First-principles data

compound, symmetry, system, functional, result
Pd, #225, "substitutional Ge on the Pd site at the 1/2⟨110⟩ edge dislocation, Burgers vector b = 1/2⟨110⟩, ξ = ⟨112⟩, glide on (111), linear defect density of 1 per 9.5 Å", DFT-PBEsol, "d_NN(Ge) at the dislocation core 2.51 angstrom; q_Löwdin(Ge) at the dislocation core -0.32 e; distance r from the core center, most stable site 3.8 angstrom; excess Voronoi volume of the lowest-energy site, evaluated in the undecorated dislocation core -2.2 %"
GaAs, F-43m, "Ge on Ga's site at the perfect screw dislocation, Burgers vector 1/2⟨110⟩, line along ⟨110⟩, core structure: glide set, reconstructed with a double period, one defect per 16.0 Å of line", DFT-r2SCAN, "distance between germanium and its closest atom in the bulk, charge +1 2.46 angstrom; Löwdin partial charge of Ge in the bulk for the +1 charge state 0.25 e"